Computed values

| crystal | system | functional | remark | share of surface-reflected electrons that conserve k∥ | interband reflection fraction for electrons |
|---|---|---|---|---|---|
| CsCl-type RuSi(110) with 8.3 O atoms per nm², deposited at random and annealed | mean of 2 samples, 96 Å² surface cell | r2SCAN meta-GGA | not checked against measurements; a wider cell would probably scatter more | 0.88 | 0.21 |
| CsCl-type RuAl(110) with 4.0 O atoms/nm², randomly deposited and annealed | mean of 2 samples, 101 Å² surface cell | r2SCAN meta-GGA | not checked against measurements | 0.47 | 0.45 |
| N/PdSi(010), MnP-type substrate, one adsorbed N atom per cell | 137 Å² surface cell | r2SCAN meta-GGA | not checked against measurements | 0.61 | 0.52 |
| CsCl-type IrAl(110) with one adsorbed Ta atom per cell | 101 Å² surface cell | r2SCAN meta-GGA | not checked against measurements; a wider cell would probably scatter more | 0.85 | 0.08 |